DFT results

Q: What does r2SCAN+rVV10 give for the etch step (*Ge)(*Si)Ge(OH)2 + H2O(g) + H2O(g) → (*Si)Ge(OH)3 + *GeH + H2O(g) (H2O breaking the Ge-Ge back bond, with a second H2O as the proton's relay; once the site has reacted with 1 H2O) on Si0.5Ge0.5(100)-(2×1):H (one H per dimer atom) (at the Ge coordinated before reaction to two O (1.79, 1.80 Å), one Si (2.40 Å) and one Ge (2.44 Å), the 2.44 Å bond breaking, 1.22 nm² cell) (remark: one random arrangement of the alloy)?
A: The lower bound on the transition state's imaginary frequency is 798 cm-1.

Task: estimate the r2SCAN+rVV10 result for the reaction O-Sb(NMe2)2* + H2O → O-Sb(NMe2)(OH)* + HNMe2 (co-reactant's ligand exchange; following O-H* + Sb(NMe2)3 → O-Sb(NMe2)2* + HNMe2; the grafted Sb is bonded to one O of the surface) on low-cristobalite SiO2(101) with 4.9 single silanol groups per square nanometre (surface supercell of 1.63 nm²) (remark: the saddle covers only a later part of the step).
Answer: lower bound on the transition state's imaginary frequency 146 cm-1